a (11-20)-oriented GdPtP surface (P-6m2, no. 187) (thickness t = 4.1 Å) was studied in DFT-r2SCAN, where its work function equals 3.83 eV.

Within DFT-PBEsol, the (110) surface of FeB-type TiSi (Pnma) (6.3 Å film) is found to have a work function of 4.07 eV.

a (110)-oriented Ca₅Ag₄Zn surface (P4/mmm, no. 123) (thickness t = 10.3 Å) was studied in SOGGA, where its work function equals 2.87 eV.

a (001)-oriented V₄AgS₈ surface (I-4m2, no. 119) (thickness t = 4.8 Å) was studied in DFT-PBEsol, where its work function equals 5.31 eV.

a (100)-oriented Ce₂Pd₂Pb surface (P4/mbm, no. 127) (thickness t = 11.7 Å) was studied in DFT-r2SCAN, where its work function equals 2.79 eV.

Within rev-vdW-DF2, a thin (100)-oriented layer of ScCoC₂ (~12 Å thick) is found to have a work function of 3.98 eV.

Within DFT (LDA), a (110)-oriented CoCu₂Al₄ surface (C2/m, no. 12) (thickness t = 7.9 Å) is found to have a work function of 4.42 eV.

a (110)-oriented Sc₃ZnAl₂ surface (P4/mmm, no. 123) (thickness t = 4.6 Å) was studied in vdW-DF3-opt2 (remark: doubtful: the cells may differ in a second way, such as a distortion that only some of them made, so their differences needn't come from the stated change), where its work function equals 3.59 eV.